When a C_O-C_O pair in HfO₂ (Pca2₁) (charge +1, spin 1/2, on the O site with 4 Hf at a mean 2.18 Å and the O site with 4 Hf at a mean 2.18 Å, about C1 symmetry, nucleus: O with 4 Hf at 2.11 to 2.33 Å, 3.48 Å from the atom with the most spin) is calculated with hybrid DFT (HSE06) (remark: the electron may be partly the host's own), the p contribution to the site's PAW-sphere spin magnetisation is 0.016 electrons. When an m-Hf₀.₅Zr₀.₅O₂ (011) slab in vacuum (P21/c, 8 cation layers) (alternate-plane Hf/Zr ordering, 1 O_ads (peroxo) per 38 Å² on each side) is calculated with r2SCAN+rVV10 (remark: not checked against measurements), the (d_7,8 − d_bulk)/d_bulk for cation planes numbered from the face with higher E_vac is -11.1 %. We ran r2SCAN+rVV10 on the reaction Si-O + H2 → Si-H + H-O of one molecule with one Si-O bond in amorphous Al₂SiO₅ network (one reaction site chosen for a low transition state: 1.57 Å bond, attacked Si 4-fold coordinated by O, leaving O linked to 1 Si and 1 Al at 147° from the bond) (remark: a learned potential made the glass) and found that its zero-point shift in the energy of the molecular precursor state at the bond (free gas and empty glass as reference) is 0.13 eV. We ran DD-RSH-CAM on S_P in ordered Ga₀.₂₅Al₀.₇₅P (P4̄3m) (ordered alloy) (remark: a further charge may be stable; this method missed its lab check) and found that its most positive thermodynamically stable charge state is 1 e and its minimum stable charge state is 0.00 e. When the band of the symmetric N-C stretch of CH3 bonded to N (mixed with the N-N stretch of NH bonded to Hf and N; one mode per cell) at the reacting site after the step O-HfCl3* + Me2NNH2 → O-HfCl2(NHNMe2)* + HCl (earlier: HfCl4 binds at O-H and loses Cl as HCl) on SiO₂(101) (α-cristobalite, 4.9 single silanols/nm²) (in-plane cell area of 1.6 nm²) is calculated with r2SCAN+rVV10 (remark: the product may have lower forms), the mean internuclear distance r of the bonds taking part in the stretch is 1.469 Å, the longitudinal Cartesian force constant between the bonded atoms is 17.7 eV/Å² and the contribution of the assigned motion to the band is 54 %. When the Ga vacancy at the Sb core of the 90° Shockley partial in GaSb (F-43m) (Burgers vector 1/6⟨112⟩, line along ⟨110⟩, glide plane (111), core structure: glide set, with the double-period reconstruction, one defect per 17.3 Å of line) is calculated with HSE06 on r2SCAN geometries (remark: the same calculation in r2SCAN missed its lab check in Si; includes the potential of a charged line, which depends on the cell; an electronic state is unsure), the segregation energy to the dislocation for charge state -3, sign chosen so that positive means attraction is 1.62 eV. We ran harmonic transition-state theory on r2SCAN+rVV10//rev-vdW-DF2 on the reaction Ru(cymene)(tmm)* → Ru(cyclo[C(CH(CH3)2)CHCHC(CH2)CHCH])(tmm)* + H* on Ru(0001) precovered with 7.5 CO per nm² (1.59 nm² cell, cymene: p-cymene, tmm: trimethylenemethane) (remark: the same calculation in rev-vdW-DF2 missed its lab check on clean surfaces' barriers; may be too fast, as any rise to the separated fragments isn't counted) and found that its log10 of the forward rate constant in s⁻¹ at 200 °C is 7.5, its log10 of the forward rate constant in s⁻¹ at 300 °C is 8.2 and its log10 of the forward rate constant in s⁻¹ at 400 °C is 8.7. We ran r2SCAN+rVV10 with HSE06 band edges on I on Se's site in orthorhombic Sb2Se3 (Pnma) (on the 4c site with 3 Sb neighbours at a mean 2.76 Å, in the growth that favours it most, with chemical potentials relative to the elements of -1.06 eV for I and -0.48 eV for Se) (remark: a lower state may be missing; not checked against measurements) and found that its defect formation energy of the +1 charge state for E_F at the valence band edge is 0.00 eV, its defect formation energy of the -1 charge state for E_F at the valence band edge is 2.31 eV and its defect formation energy at mid-gap is 0.71 eV. When Rh_B in BN (F4̄3m) is calculated with r2SCAN with HSE06 band edges (remark: less sure for a partly filled d or f shell; an unsure finite-size correction; the host's gap may be too narrow), the charge-state transition level (2+/+) referenced to the VBM is 1.45 eV and the charge-state transition level (2+/+) under the CBM is 4.34 eV. We ran PBEsol on HSE06 geometries on Hf on Al's site next to Hf on Al's site in alpha-Al2O3 (R-3c) (charge -1, spin 1/2, about Ci symmetry, nucleus: Al with 6 O at 1.83 to 1.99 Å, 3.23 Å from the atom with the most spin, mean of 2 alike) (remark: the isotropic part lacks core polarization) and found that its a_iso(²⁷Al) is 26.2 MHz and its ²⁷Al dipolar hyperfine coupling b (A_∥ = a_iso + 2b) is 0.48 MHz. We ran rev-vdW-DF2//r2SCAN+rVV10 on the reaction GaCl3(g) → GaCl2* + Cl* (dissociative adsorption; GaCl2 goes to the Ga atom and Cl to the As atom) at two top atoms that face each other across a trough (bare Ga and bare As) on clean (110) face of GaAs (A = 1.35 nm² per surface cell) (remark: not checked against measurements) and found that its energy of adsorption before reaction, with negative values for bound states is -2.00 eV and its energy change on going from the separated reactants to the product is -0.65 eV. When HF-mediated Si–Ge bond scission in the SiGe model cluster Si(OH)₂F-GeH₃ in water (1 M etchant, 3 more waters treated explicitly, associative channel) is calculated with r2SCAN-D4/SMD//B3LYP-D4 (remark: this method missed its lab check; ωB97M-V's barriers for Ge and SiGe are far above those from measured etch rates), the ΔG‡(25 °C, largest rise from reactants or any earlier minimum) is 56.2 kJ mol⁻¹ and the log10 k (Eyring, per bond, k in s⁻¹, 25 °C, 1 M etchant) is 3.0. We ran r2SCAN on r2SCAN+rVV10 geometries on a Ti atom (bonded to 4 O, and to O of the surface) of intact adsorbed Ti(OMe)4 on Ir(111) with one fcc-bound O atom per four top-layer Ir atoms (2×2 periodicity) (adsorption density 0.98 nm⁻²) (remark: a bond of the surface opens) and found that its ground-state Bader charge of Ti is 2.19 e, its Bader atomic charge q(Ti) in the core-hole final state, hole charge counted is 1.91 e and its change in adsorbate Bader electron population from the ground state to the core-hole state (overestimates electron transfer) is 1.01. When the reaction Rh(acac)(cod)* → Rh(CH3C(O)CHC(CH2)O)(cod)* + H* on Rh(111) precovered with 4.5 C2H5 per nm² (1.57 nm² cell, acac: acetylacetonate, cod: 1,5-cyclooctadiene) is calculated with RPBE//rev-vdW-DF2 (remark: it binds differently on the clean surface), the ΔE_a,app (covered − clean), with gas-phase reference states is 2.05 eV. We ran r2SCAN with semicore states on an O atom (bonded to 5 In at 2.13 to 2.54 Å) in amorphous form of In₂O₃ (sample 5, generated by quenching, no defect introduced) (remark: such values missed their lab check; a learned potential made the glass; the sign means little, as η is near 1) and found that its ¹⁷O quadrupole coupling constant (C_Q) is 3.22 MHz. When dissolved In in TaN (P-6m2) (rich limits set by the pure elements or spontaneous vacancies, ignoring other compounds) is calculated with optB86b-vdW on r2SCAN geometries (remark: the same calculation in r2SCAN missed its lab check; may not be converged with the cell's size; this route is in doubt), the activation energy for N-vacancy-mediated diffusion at equilibrium under Ta-rich conditions, referenced to the most stable site is 10.85 eV and the N-rich equilibrium activation enthalpy of diffusion via V_N, with its most stable site as the zero of energy is 18.86 eV. When a random distribution of P on the Al sublattice of CuAl₂ (I4/mcm) (c = 6.2/100 per lattice site, or 9% relative to Al sites only) is calculated with DFT-PBEsol, the typical nearest-neighbor distance d(P–P) is 3.87 Å, the typical shortest P–Cu distance for each P atom is 2.44 Å, the typical shortest P–Al distance for each P atom is 2.51 Å, the typical nearest-neighbor distance d(Cu–Cu) is 2.42 Å, the typical shortest Cu–Al distance for each Cu atom is 2.52 Å and the typical nearest-neighbor distance d(Al–Al) is 2.70 Å. We ran r2SCAN on PBEsol geometries on a random distribution of Mo on the Cu sublattice of Cu (Fm3̄m) (5.8 for every 100 sites of the host lattice, starting from ferromagnetic order) (remark: this functional tends to overestimate metals' moments; relaxed without spin) and found that its mean absolute value of the on-site magnetic moments m_i is 0.01 μ_B and its largest local magnetic moment magnitude is 0.58 μ_B. We ran DFT (r2SCAN) on 4H-SiC (P63mc) with Se on 1.56% of the Si sites (7.6×10²⁰ cm⁻³) (periodic array of neutral dopants, site beside 4 C (quasi-cubic), at the undoped r2SCAN lattice, site symmetry 3m) (remark: not checked against measurements; another form is close in energy, and other methods may prefer it) and found that its lattice strain parallel to c on releasing the cell constraint is 0.109 %, its in-plane lattice strain (⊥ c) on relaxing the cell is 0.297 %, its linear lattice dilation per unit dopant density is 3.10 Å^3 and its computed lattice-strain component of ΔE_g upon doping is 0.010 eV. We ran ωB97M-V/SMD//B3LYP-D4 on the third transition state in the aqueous cleavage of the Si-Si bond of Si(NH2)3-SiH3 (a cluster model of silicon-rich nitride) by water (3 further explicit waters, in pure water, associative path; at this point: H transfer) and found that its q_IAO(central Si) is 1.81 e and its IAO partial charge of the leaving silicon atom is -0.04 e. We ran hybrid DFT (HSE06) on Ag_Si in zinc blende Si₀.₅Ge₀.₅ (an ordered alloy, charge -2, spin 1/2, about C1 symmetry, nucleus: Ge with 3 Si at 2.37 to 2.39 Å and 1 Ag at 2.49 Å, with the most spin) and found that its N↑ − N↓ in the atom's Voronoi cell is 0.266 electrons, its s-orbital spin population in the atom's PAW sphere is 0.027 electrons and its p contribution to the site's PAW-sphere spin magnetisation is 0.137 electrons. When (001)-oriented polar orthorhombic HfO₂ (space group Pca2_1) between short-circuited (110)-oriented molybdenum electrodes (8 cation planes thick, bcc Mo strained to fit the film, abrupt single-domain model, polarization counted from cubic fluorite, with 1 O added for each outermost cation at its top interface, polarized toward the top interface) is calculated with r2SCAN+rVV10 (remark: not checked against measurements), the P_z(mid-film structure) − P_z(cubic fluorite) at zero field is 54.6 μC cm⁻², the electric displacement field at the center of the film is 54.7 μC cm⁻², the through-thickness strain in the middle of the film relative to bulk strained to the same in-plane lattice is 0.0 % and the mean out-of-plane polar cation–anion displacement δ_z in the bulk crystal is 0.29 Å. When an excess Sn atom dissolved in porous OSG (SiCOH) at two methyl groups per three Si (E_F halfway between the valence and conduction band edges) is calculated with DD-PBE0 on r2SCAN geometries (remark: not checked against measurements; the glass is a bond-switching model; a higher charge may be more stable; no lower charge was tried), the lowest-energy charge state is 1 e. When Ni on Y's site in cubic Y2O3 (Ia-3) (on the Y site with 6 O neighbours at a mean 2.28 Å, net spin 1 μB at charge -2 and 0 μB at charge -3, in a metastable form at charge -3) is calculated with DD-r2SCAN (remark: it has rearranged away from the named sites; from an extrapolated curve; such values missed their lab check), the E_rel (q = -3, from the q = -2 geometry) is 1.30 eV and the HR factor, q = -3, starting at the q = -2 geometry is 49. We ran rev-vdW-DF2 on H* on Si-terminated MnP-type RhSi(011), axes b < a < c, pre-covered by 20.2 Rh/nm² (in-plane cell area 1.58 nm²) and found that its shortest interfacial H–Rh bond, adsorbate H to surface Rh is 1.86 Å. When the gas-phase dissociative ionization e⁻ + ScCl3(py) → ScCl3⁺ + pyridine + 2 e⁻ (py: pyridine) is calculated with ωB97M-V//ωB97X-D3(BJ) (remark: not checked against measurements), the 0 K thermochemical threshold energy is 12.65 eV. We ran DFT (r2SCAN) on a Ga atom (bonded to 4 O; 3.53 Å from the defect) at interstitial H (charge -1; as H on metal; nearest metals Ga at 1.5 Å, Ga at 2.5 Å, Ga at 2.8 Å, Ga at 3.0 Å and Ga at 3.1 Å) in amorphous gallium zinc oxide with an atomic Ga:Zn ratio of 2:1 (remark: not checked against measurements; a learned potential made the glass; usually not the lowest form at this charge; without the cell's charged background, about 0.2 eV higher per unit of positive charge; with the core hole its sign may differ) and found that its initial-state ΔBE(Ga 1s) vs. the Ga mean in the defect-free film is 0.23 eV and its initial-state ΔBE(Ga 1s) vs. the same atom without the defect is 0.08 eV. We ran PBE0-D3(BJ)//ωB97X-D3(BJ) on the product complex of the gas-phase abstraction Pt(CH3)2(cod) + F → Pt(cyclo[CH2CH2CHCHCH2CHCHCH])(CH3)2 + HF (doublet; cod: 1,5-cyclooctadiene) (remark: not checked against measurements) and found that its enthalpy minus the summed enthalpies of the isolated reactants, all at 298 K is -221.8 kJ mol⁻¹. We ran DFT (r2SCAN) on Ce_Ti in tetragonal PbTiO₃ (P4mm) and found that its Q_Bader(Ce), q = +2 is 2.38 e, its Q_Bader(Ce), q = 0 is 2.34 e and its Q_Bader(Ce), q = -1 is 2.15 e. When gaseous ZnMe(vinyl) (name: methyl(vinyl)zinc) is calculated with binary-encounter-Bethe (BEB) theory on G0W0 levels//ωB97X-D3(BJ) (remark: not checked against measurements), the Maxwell-averaged electron ionisation rate coefficient ⟨σv⟩ at T_e = 2 eV is 3.3e-16 m³/s, the Maxwell-averaged electron ionisation rate coefficient ⟨σv⟩ at T_e = 3 eV is 2.6e-15 m³/s, the Maxwell-averaged electron ionisation rate coefficient ⟨σv⟩ at T_e = 5 eV is 1.6e-14 m³/s and the Maxwell-averaged electron ionisation rate coefficient ⟨σv⟩ at T_e = 10 eV is 8.1e-14 m³/s. When the etch step *AsH2 + *AsH → *As + AsH3(g) (AsH3 forming from AsH2 and a neighbouring AsH; once the site has reacted with 3 HBr) on clean (110) surface of InAs (surface area of 1.57 nm² per cell) is calculated with r2SCAN+rVV10 (remark: not checked against measurements; other bonds change too; the initial surface may have a lower form), the reaction energy (to separated products), optimal site found is 0.41 eV. When the Si-H bond of Si(SiH₃)F₂-H, a model cluster for silicon, oxidized by aqueous H₂O₂ in the presence of NH₃ (3 more explicit waters, c(etchant) = 1 mol/L, etchant preassembled, oxidation in multiple steps) is calculated with ωB97M-V/SMD//B3LYP-D4 (remark: this method missed its lab check; the change with temperature is unreliable; probably too high, as this functional overestimates saddles with a long O-O bond), the maximum Gibbs energy rise from the reactants or any on- or off-path minimum to a later transition state at 80 °C is 76.9 kJ mol⁻¹ and the log10 k (Eyring, per bond, k in s⁻¹, 80 °C, 1 M preassociated etchant) is 1.5.